rhombohedral C3N6Sc2 (#167)
functional: HSE06 hybrid DFT
calculated direct gap E_g,dir: 4.748 eV

tetragonal AgAl2CuS4 (#121), +1% biaxial strain in the (001) plane
functional: r2SCAN meta-GGA
calculated direct gap E_g,dir: 1.764 eV